- AgIrRu6 (P4/mmm): optPBE-vdW density of states within about 0.4 eV of the Fermi energy 1.196 states/eV per atom
- CaLaMg2 (Fm-3m): BEEF-vdW density of states within about 0.4 eV of the Fermi energy 0.946 states/eV per atom
- Bi2Pd9Zn (P4/mmm): DFT-HSE06 density of states within about 0.4 eV of the Fermi energy 0.302 states/eV per atom
- Ca5P2Sb (Fmmm): MVS density of states within about 0.4 eV of the Fermi energy 0.272 states/eV per atom
- C2Cr3 (R-3c), W_Cr, 1 in 24: DFT-HSE06 density of states within about 0.4 eV of the Fermi energy 0.661 states/eV per atom
- CaY3 (P-6m2), Hf_Y (next to 12 Y), 1 in 27: DFT-r2SCAN density of states within about 0.4 eV of the Fermi energy 1.544 states/eV per atom
- PtSeTe (P-3m1), neutral V_Pt (next to 3 Se and 3 Te), 36-atom cell: HSE06+D3(BJ) density of states within about 0.4 eV of the Fermi energy 0.259 states/eV per atom
- BGa3N2P2 (P3m1), neutral V_B, 32-atom cell: r2SCAN+D4 density of states within about 0.4 eV of the Fermi energy 0.114 states/eV per atom
- CoFe2Mn2 (I4/mmm): DFT-PBEsol density of states within about 0.4 eV of the Fermi energy 1.196 states/eV per atom, spin polarisation of the electronic states near the Fermi level 17.87 %, maximum spin magnetic moment on a single atom 2.546 μ_B
- Au6Mg (P4/mmm), Ag_Au (8-fold site), 1 in 24: DFT-PBEsol density of states within about 0.4 eV of the Fermi energy 0.277 states/eV per atom
- AuNiSbSn (P3m1): DFT-HSE06 density of states within about 0.4 eV of the Fermi energy 0.310 states/eV per atom
- Ga11Ti5 (P4mm): HSEsol density of states within about 0.4 eV of the Fermi energy 0.264 states/eV per atom
- IrBiO4 (P-1), neutral Bi vacancy, 36-atom cell: DFT-HSE06 density of states within about 0.4 eV of the Fermi energy 0.384 states/eV per atom
- La3O3Sn (P-1), S_O (site 3 of 3), 1 in 12: r2SCAN+rVV10 (remark: doubtful) density of states within about 0.4 eV of the Fermi energy 0.213 states/eV per atom
- C2MoSiTi2 (P63mc): DFT-HSE06 density of states within about 0.4 eV of the Fermi energy 0.256 states/eV per atom
- ordered BaIn0.5Ga1.5 (Fmmm): DFT-r2SCAN density of states within about 0.4 eV of the Fermi energy 0.547 states/eV per atom
- C2NbSc (P63/mmc): rVV10 density of states within about 0.4 eV of the Fermi energy 0.271 states/eV per atom
- Ag2AsSe4Sn (P1), neutral V_Se (next to 3 Ag, 2 As and 1 Sn), 32-atom cell: HISS density of states within about 0.4 eV of the Fermi energy 0.216 states/eV per atom
- Co3Fe2NiPt2 (C2), Li_Ni, 1 in 4: HSE12s (remark: doubtful: the cells may be in different spin or electronic states, so their differences needn't come from the stated change) density of states within about 0.4 eV of the Fermi energy 0.284 states/eV per atom, spin polarisation of the electronic states near the Fermi level -26.96 %, total spin magnetic moment of the cell 57.02 μ_B, maximum spin magnetic moment on a single atom 3.538 μ_B
- O6Ta2W (P42/mnm): DFT-PBEsol density of states within about 0.4 eV of the Fermi energy 0.350 states/eV per atom, arithmetic mean of the Voigt and Reuss shear moduli 116.3 GPa, aggregate Young's modulus Y (VRH) 305.8 GPa, elastic stiffness c11 364.0 GPa, elastic stiffness c12 282.1 GPa, elastic stiffness c13 184.6 GPa
- AlSiTa4 (P4/mcc): r2SCAN-L density of states within about 0.4 eV of the Fermi energy 0.582 states/eV per atom
- La2Mg2NSb2 (I4/mmm), neutral La_i, 35-atom cell: DFT-HSE06 density of states within about 0.4 eV of the Fermi energy 0.328 states/eV per atom
- Mo2V9 (C2/m), Zr_V (site 3 of 5), 5.56% Zr: DFT-r2SCAN density of states within about 0.4 eV of the Fermi energy 1.283 states/eV per atom
- Hf4S8Te2Zr (P3m1), neutral Zr_Hf (site 4 of 4), 45-atom cell: rVV10 (remark: doubtful) density of states within about 0.4 eV of the Fermi energy 0.259 states/eV per atom
- BaSrFe2O6 (P4/mmm), neutral Sr vacancy, 40-atom cell: MS-B86bl density of states within about 0.4 eV of the Fermi energy 0.254 states/eV per atom, spin polarisation of the electronic states near the Fermi level -18.96 %, total spin magnetic moment of the cell 30.34 μ_B, maximum spin magnetic moment on a single atom 3.152 μ_B
- Al2Pd (Fm-3m), Li_Pd, 1 in 8: DFT-r2SCAN density of states within about 0.4 eV of the Fermi energy 0.373 states/eV per atom
- F6MgV (R-3), S_F, 1 in 24: DFT-PBEsol (remark: doubtful: the cells may differ in a second way, such as a distortion that only some of them made, so their differences needn't come from the stated change) density of states within about 0.4 eV of the Fermi energy 0.422 states/eV per atom
- OSc4 (Pm-3m), neutral V_Sc (12-fold site), 35-atom cell: DFT-HSE06 density of states within about 0.4 eV of the Fermi energy 1.048 states/eV per atom
- Bi5Cu2O12 (C2/m): DFT-PBEsol density of states within about 0.4 eV of the Fermi energy 0.540 states/eV per atom, spin polarisation of the electronic states near the Fermi level 3.13 %, maximum spin magnetic moment on a single atom 0.275 μ_B
- La2SiZn (P21/m), neutral C_i, 32-atom cell: r2SCAN+rVV10 density of states within about 0.4 eV of the Fermi energy 0.810 states/eV per atom
- Al2NbRu3 (P4/mmm): DFT-HSE06 density of states within about 0.4 eV of the Fermi energy 0.265 states/eV per atom
- CaRuNiSi2 (I-4m2): r2SCAN+SOC density of states within about 0.4 eV of the Fermi energy 0.390 states/eV per atom